Q: What does LAK on r²SCAN geometries give for an In atom (bonded to 5 O; to 4 O without the defect; 2.65 Å from the defect) at interstitial H (charge +1; as a hydroxyl; nearest metals Zn at 2.4 Å, In at 2.7 Å, In at 2.8 Å, In at 3.0 Å and In at 3.5 Å) in amorphous In-Zn oxide (In:Zn = 5:1) (remark: such values missed their lab check, which had only other elements; a learned potential made the glass)?
A: The quadrupole coupling C_Q of ¹¹⁵In is -215 MHz.